intermetallic CaLu₄Au₅ [Cmcm]; r2SCAN; volumetric mass density 12.63 g/cm³; ΔE vs. competing phases 15 meV/atom; E_coh 4.55 eV/atom; density of states at the Fermi level 0.57 per eV per atom
MnMo₂O₇ (manganese molybdenum oxide) [R-3]; r2SCAN+U; magnetic moment 0.00 μB per atom